## amorphous Si94Y6 oxynitride with 35% N
DFT-r2SCAN results
remark: a learned potential made the glass
formation energy: -2.199 eV/atom

## amorphous Si0.57Ta0.43O1.87N0.23
DFT-r2SCAN results
remark: a learned potential made the glass
formation energy: -2.670 eV/atom